* Ru(10$\bar{1}$1) with adsorbed cyclo-CCH(O)CH$_2$CHCHCH: rev-vdW-DF2 nearest surface Ru distance from adsorbate O 2.07 Å, nearest surface Ru distance from adsorbate C 2.09 Å, internal O-C bond length of the adsorbate 1.45 Å, maximum C–C bond distance in the adsorbate 1.54 Å